formula; symmetry; method; theoretical band gap [eV]; expt.
FeTi; No. 166; DFT-PBEsol; 0.00; FeTi (CsCl type, Pm-3m): band gap = 0 eV (a metal, no gap)